Q: What does r2SCAN give for Cd on the Pd site (Cd_Pd) (next to 7 Ga, 1 Hf and 6 Pd) in Ga₂Pd₃Hf (P-3m1, trigonal) (1/18 substitution)?
A: The cell length a is 4.437 angstrom, the cell parameter along the c axis is 11.25 angstrom, the ⟨dNN⟩ (dopant site, 14-fold coordination) is 2.928 angstrom and the ΔV/V (per-atom volumes) is 1.657 %.

Q: What does r2SCAN give for Ga on the Mn site (Ga_Mn) in SnMnTl₂Cl₆ (R-3, rhombohedral) (1/4 substitution) (remark: not the ground state)?
A: The cell length a is 7.491 angstrom, the cell parameter along the c axis is 17.62 angstrom, the ⟨dNN⟩ (dopant site, 6-fold coordination) is 2.523 angstrom and the ΔV/V (per-atom volumes) is 0.054 %.

Task: estimate the r2SCAN result for Ba on the K site (Ba_K) (18-fold site) in PdK₂O₂ (Cmc2₁, orthorhombic) (1/12 substitution).
Answer: cell length a 3.205 angstrom, unit-cell edge length b 10.70 angstrom, cell parameter along the c axis 9.738 angstrom, ⟨dNN⟩ (dopant site, 2-fold coordination) 2.581 angstrom and ΔV/V (per-atom volumes) 1.140 %

Task: estimate the r2SCAN+rVV10 result for Ag on the Ta site (Ag_Ta) (13-fold site) in Ta₂Se (P4/nmm, tetragonal) (1/16 substitution).
Answer: cell length a 3.379 angstrom, cell parameter along the c axis 10.04 angstrom, ⟨dNN⟩ (dopant site, 13-fold coordination) 3.004 angstrom and ΔV/V (per-atom volumes) 1.278 %